β-silicon carbide, vacancy-assisted diffusion of substitutional germanium on silicon sites, path: the lowest for long-range travel, charge -1 by r2SCAN (remark: a change of spin could lower the barrier; not checked against measurements) => migration barrier 3.70 eV
the reaction CH3CHCH2* → CH2CHCH2* + H* on Al-terminated NiAl(100) by optB88-vdW//rev-vdW-DF2 (remark: not checked against measurements) => ΔE of reaction with adsorbates at infinite separation -0.38 eV